Computed values

Q: What does RPBE//rev-vdW-DF2 give for H2O adsorbed on Ru(0001) precovered with 5.9 C2H5 per nm² (1.02 nm² cell) (remark: the same calculation in rev-vdW-DF2 missed its lab check on clean surfaces; it binds differently on the clean surface)?
A: The shift in adsorption energy vs. the clean surface (positive if weaker) is 0.18 eV.